{"formula": "potassium manganate(VII) (KMnO₄)", "case": "(001) slab, about 11 Å thick", "xc": "r²SCAN", "ionization potential (IP) [eV]": 7.87}
{"formula": "AlPSe₃", "sg": "R3, no. 146", "xc": "PET-OMAD-S+D3(BJ) (machine-learned potential)", "c44 [GPa]": 13.76, "VRH Poisson's ratio": 0.319}
{"formula": "Cu₂Fe₂Co₂SnGe₃", "sg": "Pmm2, no. 25", "xc": "r²SCAN", "remark": "doubtful", "bulk modulus B0 [GPa]": 143}
{"formula": "Zr₂NbCN₂", "sg": "I4/mmm, no. 139", "case": "neutral N on the C site, 30-atom cell", "xc": "r²SCAN", "DOS within ~0.4 eV of EF [states/eV per atom]": 0.306}
{"formula": "La₄Pd₄ZnSn₃", "sg": "Pm, no. 6", "xc": "r²SCAN", "density [g cm⁻³]": 8.128, "mean nearest-neighbor separation [Å]": 2.834, "length of lattice vector a [Å]": 7.621, "unit-cell edge length b [Å]": 4.736, "c [Å]": 7.953, "conventional unit cell angle β [deg]": 93.23}
{"formula": "YIn₃Ir₄O₁₄", "sg": "R3̄m, no. 166", "xc": "PBEsol", "mean atomic volume [Å3/atom]": 11.4}
{"formula": "Mg₂YPd₄Al (112̄0)", "sg": "R3̄m, no. 166", "case": "6.8 Å film", "xc": "HSE06", "remark": "doubtful: it includes the strain energy of another functional's geometry", "surface energy per unit area [J/m^2]": 1.11}
{"formula": "ferric vanadate-IV", "experimental value": "FeVO4 (P-1): formation enthalpy = -277.72 kcal/mol (298 K)", "xc": "LDA", "remark": "not the ground state; doubtful: it includes the strain energy of another functional's geometry", "heat of formation [eV/atom]": -2.10}
{"formula": "ZnV2O4", "sg": "I41/amd", "case": "Co substituting for Zn, 1 in 4", "xc": "HSE06", "remark": "not the ground state; doubtful: the cells may be in different spin or electronic states, so their differences needn't come from the stated change", "DOS within ~0.4 eV of EF [states/eV per atom]": 0.000}
{"formula": "In₅Ga₂Sb₇", "sg": "I4̄m2, no. 119", "xc": "PBEsol0", "calculated maximum gap around the Fermi energy [eV]": 0.987, "calculated HOMO-LUMO energy gap ΔEHL [eV]": 0.987}
{"formula": "manganese aluminum (MnAl)", "sg": "P4/mmm, no. 123", "case": "substitutional Ga on the Al site, 25% Ga", "xc": "PBEsol", "DOS within ~0.4 eV of EF [states/eV per atom]": 0.575, "degree of spin polarisation around EF [%]": -37.37, "net spin magnetization integrated over the cell [μ_B]": 9.16, "largest local spin magnetic moment μ_spin [μ_B]": 2.333}
{"formula": "scheelite-type barium tungstate", "case": "substitutional Ag on the W site, 1 in 8", "xc": "PBEsol", "substitutional energy [eV]": 14.20}
{"formula": "CaMg₅P₄", "sg": "P3̄m1, no. 164", "case": "neutral P vacancy (next to 7 Mg), 40-atom cell", "xc": "PBEsol", "remark": "doubtful", "net spin magnetization integrated over the cell [μ_B]": 0.978}
{"formula": "Sb₆S₄Te₅", "sg": "Cm, no. 8", "case": "2D slab, 1 layer", "xc": "r²SCAN+rVV10+SOC", "remark": "doubtful", "electron affinity (EA) [eV]": 4.47}
{"formula": "LiLa₂FeO₆", "sg": "R3̄, no. 148", "case": "substitutional W on the Fe site, 1 in 4", "xc": "r²SCAN+rVV10", "remark": "not the ground state; doubtful: the run may have ended in a false, metastable or unconverged electronic or spin state", "largest local spin magnetic moment μ_spin [μ_B]": 2.214}
{"formula": "La3SbO7", "sg": "Cmcm", "case": "neutral O interstitial, 44-atom cell, from the pure elements", "xc": "MACE-MPA-0 (machine-learned potential)", "energy of formation [eV]": 0.87}
{"formula": "A15 V3Ir", "sg": "Pm-3n", "case": "Rh substituting for Ir, 1 in 8", "xc": "r²SCAN", "DOS within ~0.4 eV of EF [states/eV per atom]": 0.744}
{"formula": "Hf3Se4Te2", "sg": "P3m1", "xc": "r²SCAN+D3(BJ)", "length of lattice vector a [Å]": 3.822, "c [Å]": 19.25}
{"formula": "Pt2NiCu9", "sg": "P-3m1", "case": "Pd substituting for Pt, 1 in 6", "xc": "vdW-DF3-opt1", "DOS within ~0.4 eV of EF [states/eV per atom]": 0.561}
{"formula": "Hf₂Pt₂S₃Se₅", "case": "neutral Se vacancy (site 2 of 3) in a sheet, 36-atom cell", "xc": "HSE06", "remark": "doubtful", "ionization potential (IP) [eV]": 6.00}
{"formula": "BaNi₂Al₉", "sg": "P6/mmm, no. 191", "case": "substitutional Fe on the Al site (2-fold site), 1 in 18", "xc": "r²SCAN", "substitutional energy [eV]": 0.63}
{"formula": "HfRu₂In", "sg": "P4/mmm, no. 123", "case": "neutral In on the Hf site, 32-atom cell", "xc": "r²SCAN", "average displacement of first-nearest-neighbor atoms away from the defect site [Å]": 0.010, "maximum host-atom displacement [Å]": 0.041}
{"formula": "Ga₅AlN₆", "sg": "Pm, no. 6", "case": "neutral Ga vacancy (site 5 of 5), 24-atom cell, from the pure elements", "xc": "MACE-MPA-0 (machine-learned potential)", "energy of formation [eV]": 7.04}
{"formula": "Sr₂Mg₂SiGe", "sg": "P4mm, no. 99", "case": "neutral Sr vacancy (next to 4 Ge, 4 Mg and 1 Si), 24-atom cell, from the pure elements", "xc": "AM05", "remark": "doubtful: it includes the strain energy of another functional's geometry", "energy of formation [eV]": 2.51}